Calculated properties

Ru3PtAl4 (R-3m) was studied in PBEsol, where its bulk modulus equals 220 GPa.
MoPt3Pd3 (P63/m) was studied in PBEsol, where its bulk modulus equals 257 GPa.
Within PBEsol, WFe5Al4 (P4/mmm, no. 123) is found to have a bulk modulus of 204 GPa.
Mg2HgZnSe2S2 (C2, no. 5) was studied in PET-OMat-S (machine-learned potential), where its bulk modulus equals 51 GPa.
Within PET-OMat-S (machine-learned potential), Zr3TiCo2Ni2Ge4 (Pm, no. 6) is found to have a bulk modulus of 151 GPa.
Y6Zn5Sn (Immm) was studied in SevenNet-l3i5 (machine-learned potential), where its bulk modulus equals 61 GPa.
Ta2Ni3PdAu2 (C222, no. 21) was studied in PBEsol, where its bulk modulus equals 231 GPa.
BeZn4Se3Te2 (Imm2) was studied in PET-OMAD-S+D3(BJ) (machine-learned potential), where its bulk modulus equals 65 GPa.
Within PET-MAD-S 1.6+D3(BJ) (machine-learned potential), CsRbLiSb (P2_1/m, no. 11) is found to have a bulk modulus of 14 GPa.
VCr3 (Cmcm, no. 63) was studied in PBEsol, where its bulk modulus equals 261 GPa.
Within PBEsol, RhCoNiAl3 (P3m1, no. 156) is found to have a bulk modulus of 188 GPa.
Within PET-OMat-S (machine-learned potential), CsVS2 (C2/c, no. 15) is found to have a bulk modulus of 16 GPa.
Within r²SCAN+D3(BJ), AlSCl (P3m1) is found to have a bulk modulus of 29 GPa.
Within MACE-MPA-0+D3(BJ) (machine-learned potential), HfSeH2 (R-3m) is found to have a bulk modulus of 56 GPa.
Within r2SCAN, Cu2AgTaSSe3 (Cm, no. 8) is found to have a bulk modulus of 33 GPa.
Within PET-OMAD-S (machine-learned potential), Mg2ScPd2 (P-3m1, no. 164) is found to have a bulk modulus of 80 GPa.
Within PBEsol, LaIrIn4 (Pmma, no. 51) is found to have a bulk modulus of 87 GPa.
Within SevenNet-l3i5 (machine-learned potential), K2CdSnS4 (I-42m, no. 121) is found to have a bulk modulus of 20 GPa.
Within PET-OMat-S (machine-learned potential), BaSr5Pd4Cd4 (C2, no. 5) is found to have a bulk modulus of 33 GPa.
Within LDA, LaTlI (P-3m1, no. 164) is found to have a bulk modulus of 27 GPa.
MnV2Co6Ge3 (Immm, no. 71) was studied in PBEsol, where its bulk modulus equals 223 GPa.
Y5AgS4 (C2/m) was studied in PET-MAD-S 1.6 (machine-learned potential), where its bulk modulus equals 81 GPa.
TiTaW2 (F-43m) was studied in PBEsol, where its bulk modulus equals 236 GPa.
Within SevenNet-0 (machine-learned potential), OsFeP2 (Pmc21) (remark: doubtful: it relaxed to a cell whose proportions differ from the given one's by over 8%) is found to have a bulk modulus of 217 GPa.
LiCuHPS4 (P1, no. 1) was studied in PET-OMAD-S (machine-learned potential), where its bulk modulus equals 32 GPa.
Sb4ScBi3Se6Te6 (Pm, no. 6) was studied in PET-OMAD-S+D3(BJ) (machine-learned potential), where its bulk modulus equals 46 GPa.
Within PBEsol, InGaAsP (P1, no. 1) is found to have a bulk modulus of 62 GPa.
Within MACE-MPA-0 (machine-learned potential), RbKAg2Te2 (P-3m1, no. 164) is found to have a bulk modulus of 21 GPa.
Mg2MnCoNi4N2 (I4/mmm, no. 139) was studied in SevenNet-0 (machine-learned potential) (remark: not the ground state), where its bulk modulus equals 141 GPa.
Within PBEsol, ZrTiV3Ir (R3m, no. 160) is found to have a bulk modulus of 196 GPa.
Mo3N2 (R-3m) was studied in PBEsol, where its bulk modulus equals 347 GPa.
CsCaHCl2 (P4/mmm) was studied in HSE06, where its bulk modulus equals 25 GPa.